DFT results

Crystal; Space group; Theory; Result; experiment
Cd₂HgTl₃F₉; P3̄m1; hybrid DFT (HSE06); "calculated Eg (direct) 5.03 eV; bandgap calculated with spin–orbit coupling (SOC) 4.54 eV; calculated Eg^dir (with SOC) 4.91 eV"; -
RbMgAsI6; P312; hybrid DFT (HSE06); "calculated Eg (direct) 3.25 eV; bandgap calculated with spin–orbit coupling (SOC) 2.92 eV; calculated Eg^dir (with SOC) 2.94 eV"; -
Ca2NF; R-3m; hybrid DFT (HSE06); "calculated Eg (direct) 3.10 eV; bandgap calculated with spin–orbit coupling (SOC) 3.10 eV"; -
C₃₂H₂₂Cd₂N₆O₁₄; P1̄; hybrid DFT (HSE06); "calculated Eg (direct) 3.38 eV; bandgap calculated with spin–orbit coupling (SOC) 3.38 eV"; -
Sc₂BaGe₃O₁₀; P2₁/m; hybrid DFT (HSE06); "calculated Eg (direct) 5.69 eV; bandgap calculated with spin–orbit coupling (SOC) 5.67 eV"; -
Al₂NiBr₈; C2/c; hybrid DFT (HSE06); calculated Eg (direct) 3.57 eV; -
YCeO₂Br₂; P4mm; r²SCAN+rVV10; calculated Eg (direct) 0.74 eV; -
PuNaTe₂; R3̄m; hybrid DFT (HSE06); calculated Eg (direct) 1.97 eV; -
NaCs₂SbBr₆; Fm3̄m; hybrid DFT (HSE06); "calculated Eg (direct) 3.41 eV; bandgap calculated with spin–orbit coupling (SOC) 3.08 eV; calculated Eg^dir (with SOC) 3.32 eV"; -
Rb₅Cs₂O₂Cl₃; I4/mmm; hybrid DFT (HSE06); "calculated Eg (direct) 1.99 eV; bandgap calculated with spin–orbit coupling (SOC) 1.99 eV"; -
pyrite-type SnO₂; Pa3̄; hybrid DFT (HSE06); "calculated Eg (direct) 2.67 eV; bandgap calculated with spin–orbit coupling (SOC) 2.57 eV; calculated Eg^dir (with SOC) 2.67 eV"; "SnO2 (phase not stated): band gap = 3.6 eV (bulk, approximate); SnO2 (rutile, P42/mnm): band gap = 3.7 eV (0 K)"
Sn₂H₃CPO₃Cl₂; P1̄; hybrid DFT (HSE06); "calculated Eg (direct) 4.46 eV; bandgap calculated with spin–orbit coupling (SOC) 4.25 eV; calculated Eg^dir (with SOC) 4.40 eV"; -